crystal, space group, system, theory, remark, result
TiAg, #164, (4+4) SL, r2SCAN, -, density of states within about 0.4 eV of the Fermi level 0.775 states/eV per atom
PbSnSSe, R3m, at 0.5 GPa, HSE06, -, calculated band gap 0.31 eV
Nb2PtAl3, Cmmm, +2% biaxial strain in the (001) plane, HSE06, -, calculated band gap 0.00 eV
InTaO₄ (indium orthotantalate), #65, lattice fixed to that of GaTaO₄, HSE06, -, calculated smallest direct gap 4.539 eV
LaPt4Al3, R-3m, +2.25% biaxial strain in the (11-20) plane, r2SCAN+SOC, -, density of states within about 0.2 eV of the Fermi level 0.254 states/eV per atom
HgCd₃S₂Te₂, #156, -, SCAN, doubtful: it includes the strain energy of another functional's geometry, energy of formation -0.50 eV per atom
In₂S₃ (indium sulphide), #15, -, PBEsol, -, energy relative to the C2/m structure 55.41 meV/atom
SrBi₂In₂O₇, #155, -, HSE06, -, calculated smallest direct gap 4.282 eV
HfCl₂Br₂, #13, -, HSE06+D3, -, mean distance from Br to its nearest neighbour 2.449 Å
HfZr₃Pt₈, #71, -, PBEsol, -, bulk modulus 209 GPa
CsRbTeF6, P3, -, LDA, -, calculated smallest direct gap 4.663 eV
TiSi₃C₄, #160, -, RPA@r2SCAN, -, energy of formation -0.21 eV per atom